Calculated properties

a (11-20)-oriented Ge7C surface [P3m1] (slab thickness = 7.6 Å) was studied in PBEsol, where its surface formation energy equals 0.6 J m-2.

Within LAK, the (11-20) surface of GaAlP2 [R3m] (5.8 Å film) (remark: doubtful: it includes the strain energy of another functional's geometry) is found to have a surface formation energy of 1.1 J m-2.